Computed values

When CMgMnY2 (No. 123) is calculated with r²SCAN, the avg. Bader charge (Y) is 1.44 e, the avg. Bader charge (Mg) is -0.56 e, the avg. Bader charge (Mn) is -0.27 e and the avg. Bader charge (C) is -2.05 e.
We ran r2SCAN+rVV10 on HgIRb (No. 129) and found that its avg. Bader charge (Rb) is 0.81 e, its avg. Bader charge (Hg) is -0.05 e and its avg. Bader charge (I) is -0.76 e.
We ran r²SCAN on Ge4Ir2Sr3 (No. 12) and found that its avg. Bader charge (Sr) is 1.35 e, its avg. Bader charge (Ir) is -1.14 e and its avg. Bader charge (Ge) is -0.44 e.
We ran r2SCAN+U+rVV10 on Br6CuSbTl (No. 5) and found that its avg. Bader charge (Tl) is 0.73 e, its avg. Bader charge (Cu) is 0.82 e, its avg. Bader charge (Sb) is 1.43 e and its avg. Bader charge (Br) is -0.50 e.
We ran r²SCAN on CaPd3Zr2 (No. 123) and found that its avg. Bader charge (Ca) is 1.34 e, its avg. Bader charge (Zr) is 1.64 e and its avg. Bader charge (Pd) is -1.54 e.
When Ca3PBr3 (I4132) is calculated with r2SCAN+rVV10, the avg. Bader charge (Ca) is 1.49 e, the avg. Bader charge (P) is -2.03 e and the avg. Bader charge (Br) is -0.82 e.
We ran r²SCAN on Ni3SiW2 Laves phase and found that its avg. Bader charge (W) is 0.57 e, its avg. Bader charge (Ni) is -0.42 e and its avg. Bader charge (Si) is 0.14 e.
When Br7InTl4 (No. 12) is calculated with r2SCAN+rVV10, the avg. Bader charge (Tl) is 0.71 e, the avg. Bader charge (In) is 1.51 e and the avg. Bader charge (Br) is -0.62 e.
When MoNpO6Sr2 (No. 14) is calculated with r2SCAN+U, the avg. Bader charge (Sr) is 1.62 e, the avg. Bader charge (Np) is 2.60 e, the avg. Bader charge (Mo) is 2.01 e and the avg. Bader charge (O) is -1.31 e.
When AgAlMg2 (No. 47) is calculated with r²SCAN, the avg. Bader charge (Mg) is 1.53 e, the avg. Bader charge (Ag) is -1.71 e and the avg. Bader charge (Al) is -1.35 e.
We ran r2SCAN+rVV10 on AgSe5 (No. 9) and found that its avg. Bader charge (Ag) is 0.33 e and its avg. Bader charge (Se) is -0.07 e.
We ran r²SCAN on Ca4In2O (I41/amd) and found that its avg. Bader charge (Ca) is 1.30 e, its avg. Bader charge (In) is -1.82 e and its avg. Bader charge (O) is -1.58 e.
When BaCs3I8Rb3 (No. 166) is calculated with r2SCAN+rVV10, the avg. Bader charge (Cs) is 0.82 e, the avg. Bader charge (Rb) is 0.83 e, the avg. Bader charge (Ba) is 1.50 e and the avg. Bader charge (I) is -0.81 e.
We ran r²SCAN on Mg5InGa (C2/c) and found that its avg. Bader charge (Mg) is 1.22 e, its avg. Bader charge (In) is -2.99 e and its avg. Bader charge (Ga) is -3.11 e.
We ran r²SCAN on CaFe3Si2 (No. 191) and found that its avg. Bader charge (Ca) is 1.34 e, its avg. Bader charge (Fe) is -0.13 e and its avg. Bader charge (Si) is -0.48 e.
When Ir5NiRh4 (No. 123) is calculated with r²SCAN, the avg. Bader charge (Ni) is 0.30 e, the avg. Bader charge (Rh) is 0.12 e and the avg. Bader charge (Ir) is -0.15 e.
When Ca2FeGe4Pt3 (No. 115) is calculated with r²SCAN, the avg. Bader charge (Ca) is 1.45 e, the avg. Bader charge (Fe) is 0.36 e, the avg. Bader charge (Pt) is -1.25 e and the avg. Bader charge (Ge) is 0.12 e.
We ran r²SCAN on Al3PdY (No. 62) and found that its avg. Bader charge (Y) is 1.52 e, its avg. Bader charge (Pd) is -3.71 e and its avg. Bader charge (Al) is 0.73 e.
We ran r2SCAN+rVV10 on Rb2Se6Y2Zr (No. 12) and found that its avg. Bader charge (Rb) is 0.81 e, its avg. Bader charge (Y) is 1.96 e, its avg. Bader charge (Zr) is 2.10 e and its avg. Bader charge (Se) is -1.27 e.
When C12H10Cl2N2S2 (No. 9) is calculated with r2SCAN+rVV10, the avg. Bader charge (C) is 0.07 e, the avg. Bader charge (H) is 0.22 e, the avg. Bader charge (N) is -1.28 e, the avg. Bader charge (S) is 0.03 e and the avg. Bader charge (Cl) is -0.25 e.
We ran r²SCAN on SrCuN (Pnma) and found that its avg. Bader charge (Sr) is 1.43 e, its avg. Bader charge (Cu) is 0.18 e and its avg. Bader charge (N) is -1.62 e.
When NiPt2S4 (No. 227) is calculated with r²SCAN, the avg. Bader charge (Ni) is 0.49 e, the avg. Bader charge (Pt) is 0.51 e and the avg. Bader charge (S) is -0.38 e.
When Na3(HSO4)(SO4) (P21/c) is calculated with r²SCAN, the avg. Bader charge (Na) is 0.91 e, the avg. Bader charge (H) is 0.68 e, the avg. Bader charge (S) is 4.08 e and the avg. Bader charge (O) is -1.44 e.
When Fe2PS3 (No. 6) is calculated with r²SCAN, the avg. Bader charge (Fe) is 0.73 e, the avg. Bader charge (P) is 0.04 e and the avg. Bader charge (S) is -0.50 e.
When Mg2Pd5Zn (Pbam) is calculated with r²SCAN, the avg. Bader charge (Mg) is 1.61 e, the avg. Bader charge (Pd) is -0.72 e and the avg. Bader charge (Zn) is 0.39 e.
We ran r2SCAN+U on EuMnO3 (No. 62) and found that its avg. Bader charge (Eu) is 1.96 e, its avg. Bader charge (Mn) is 1.86 e and its avg. Bader charge (O) is -1.28 e.
When LaOS (No. 64) is calculated with r²SCAN, the avg. Bader charge (La) is 2.07 e, the avg. Bader charge (O) is -1.36 e and the avg. Bader charge (S) is -0.71 e.
We ran r²SCAN on B2BaO5Zn (No. 5) and found that its avg. Bader charge (Ba) is 1.67 e, its avg. Bader charge (Zn) is 1.35 e, its avg. Bader charge (B) is 2.41 e and its avg. Bader charge (O) is -1.57 e.
We ran r²SCAN on GeNa (No. 14) and found that its avg. Bader charge (Na) is 0.81 e and its avg. Bader charge (Ge) is -0.81 e.
When Au2CaPd3 (No. 191) is calculated with r²SCAN, the avg. Bader charge (Ca) is 1.52 e, the avg. Bader charge (Pd) is -0.21 e and the avg. Bader charge (Au) is -0.45 e.
When GaSbSr2Te5 (No. 36) is calculated with r2SCAN+rVV10, the avg. Bader charge (Sr) is 1.49 e, the avg. Bader charge (Ga) is 0.66 e, the avg. Bader charge (Sb) is 0.69 e and the avg. Bader charge (Te) is -0.87 e.
We ran r2SCAN+rVV10 on KGa2PaBr8 (P2/m) and found that its avg. Bader charge (K) is 0.85 e, its avg. Bader charge (Ga) is 0.69 e, its avg. Bader charge (Pa) is 2.42 e and its avg. Bader charge (Br) is -0.58 e.